With PBEsol on HSE06 geometries, we obtain for a Si–Ti defect pair (Si_Al–Ti_Al) in 2H-AlN (charge 0, spin 1, about C1 symmetry, nucleus: Al with 4 N at 1.83 to 1.91 Å, 3.14 Å from the atom with the most spin) a ²⁷Al nuclear quadrupole coupling constant (NQCC) of -3.62 MHz and a site spin magnetisation (Voronoi-cell integration) of 0.008 electrons.
With rev-vdW-DF2, we obtain for a single Ti atom adsorbed on clean ZrN(100) (remark: the same calculation in r2SCAN+rVV10 missed its lab check on metal adatoms; the program warned about an electronic state) an adatom adsorption energy, E_ads = E(slab+atom) − E(slab) − E(atom) of -3.547 eV.
With HSE06 ΔSCF on r²SCAN+rVV10 geometries, we obtain for an O atom (bonded to C, and to Hf of the surface; one of 2 alike) of intact adsorbed Mo(CO)6 on F-terminated monoclinic HfO2(001) (7.6 bridging F/nm²) (surface coverage 0.95 nm⁻²) (remark: its lab check passed, but had no case like this; one of several forms of this termination; the surface is metastable, as it has a lower form) an O 1s BE (vs. E_vac of the adsorbate-free surface, one-point calibration to experiment) of 539.91 eV and an O 1s CLS relative to the substrate component of 3.43 eV.
Calculations on an O atom (bonded to 4 In; 3.35 Å from the defect) at interstitial H (charge -1; as H on metal; nearest metals In at 1.8 Å, In at 1.9 Å, In at 3.0 Å, In at 3.5 Å and Zn at 3.6 Å) in amorphous In-Zn mixed oxide with a molar In-to-Zn ratio of 5:1 with r2SCAN meta-GGA (remark: not checked against measurements; a learned potential made the glass; usually not the lowest form at this charge; without the cell's charged background, about 0.2 eV higher per unit of positive charge; with the core hole its sign may differ) yield an initial-state O 1s core-level binding energy shift relative to the O average in the defect-free film of 0.02 eV and an initial-state O 1s core-level shift (CLS) from the same atom's binding energy in the pristine structure of 0.11 eV.
With rev-vdW-DF2//r²SCAN+rVV10, we obtain for the ligand transfer F* + AlCl3 → Cl* + AlFCl2, which hands Cl to a top Mg atom (originally bonded to 5 F) on MgF2(110) (1.58 nm² cell) (remark: r2SCAN+rVV10 missed its lab check on barriers; no saddle was found; the ligand ends on another atom) an activation energy from the adsorbed state of 2.20 eV.
Calculations on a Zn atom (bonded to 4 O and 1 H; to 3 O without the defect; 1.78 Å from the defect) at an O vacancy with one H 2.1 Å away (charge -1; as H on metal; the missing O was bonded to 2 Ga and 1 Zn; the metals nearest to the vacant site are Ga at 1.4 Å, Ga at 1.4 Å, Zn at 2.1 Å, In at 3.1 Å and Zn at 3.1 Å) in amorphous 1:1:2 indium-gallium-zinc oxide with LAK on r²SCAN geometries (remark: such values missed their lab check; a learned potential made the glass; metals trap two of the electrons, and in HSE06 such forms are almost never as stable as charge +1; the sign means little, as η is near 1) yield a ⁶⁷Zn quadrupole coupling constant (C_Q) of -23.2 MHz.
With HSE06 hybrid DFT, we obtain for a N dopant on a P site in tetragonal AlInP2 in P-4m2 (atoms exchanged with reservoirs of the pure elements) (remark: not checked against measurements) a formation energy (E_F = E_g/2) of 0.95 eV, a most stable charge state with the Fermi level at midgap of 0.00 e, a defect formation energy ΔH_D,q (q = 0, E_F = E_V) of 0.95 eV and a defect formation energy ΔH_D,q (q = -1, E_F = E_V) of 3.19 eV.
With r2SCAN meta-GGA, we obtain for an In atom (bonded to 5 O at 2.06 to 2.18 Å) in amorphous In-Ga oxide (In:Ga = 2:1) (defect-free, quenched sample 6) (remark: such values missed their lab check, which had only other elements; a learned potential made the glass) a C_Q (e²qQ/h) of ¹¹⁵In of -175 MHz and a η (EFG) of 0.82.
With rev-vdW-DF2 on r²SCAN+rVV10 geometries, we obtain for the reaction Ge-S + H2 → Ge-H + H-S of one molecule with one Ge-S bond in amorphous GeS2 (at one 2.33 Å bond picked for a low transition state, with the attacked Ge bonded to 4 S, and the leaving S to 3 Ge at angles of 76° and 81° to the bond) (remark: the same calculation in r2SCAN+rVV10 missed its lab check on reaction energies; a learned potential made the glass) an E(product) − E(empty glass) − E(free molecule) of -0.20 eV.
With r2SCAN meta-GGA, we obtain for a Ga atom (bonded to 4 O; 3.54 Å from the defect) at an O vacancy with one H 2.5 Å away (charge -1; as H on metal; the missing O was bonded to 1 Ga and 2 Zn; the metals nearest to the vacant site are Zn at 1.3 Å, Ga at 1.7 Å, Ga at 2.8 Å, Zn at 2.9 Å and Zn at 3.4 Å) in amorphous 1:3:6 indium-gallium-zinc oxide (remark: such values missed their lab check; a learned potential made the glass; metals trap two of the electrons, and in HSE06 such forms are almost never as stable as charge +1) a ⁷¹Ga quadrupolar coupling constant C_Q of 12.4 MHz and a η (EFG) of 0.26.
Calculations on the reaction HBr(g) → HBr(surface, split or whole) on initially bare 4H-SiC(11-20), after adsorbing 7.5 HBr per nm² (1.07 nm² cell) with rev-vdW-DF2//r²SCAN+rVV10 (remark: r2SCAN+rVV10 missed its lab check on metals) yield a mean energy of reaction for building up this coverage from zero of -3.12 eV and an average reaction energy from 3.7 per nm² to this coverage of -2.89 eV.
With PBE0-D3(BJ)//ωB97X-D3(BJ), we obtain for the gas-phase reaction CoCp(CO)2 + Si(OH)(OSiH3)3 → Co(OH)(CO)2 + Si(OSiH3)3(cyclo[CHCHCHCHCH]) (second reactant: a molecular model of a lone silanol; surface modeled: silica) (remark: not checked against measurements; another of the model's groups binds in the highest saddle, which may lie too low) a H(TS) − H(separated reactants) at 298 K on the singlet (S = 0) surface of 250.3 kJ/mol.